Calculated properties

Cu at the Σ3 (111)[1-10] symmetric tilt grain boundary in bcc Mo, one solute atom per 0.69 nm² / r2SCAN meta-GGA (remark: only its sign was checked against measurements) / Rice-Wang change in the work of separation per solute atom (negative if embrittling) (solute left where the cleavage finds it): -0.14 eV / change in the work of separation per area (solute left where the cleavage finds it): -0.03 J/m²